DFT results

Crystal	Symmetry	Method	Theoretical band gap [eV]
EuBi(PO₄)₂	I4̄m2, #119	HSE06	2.8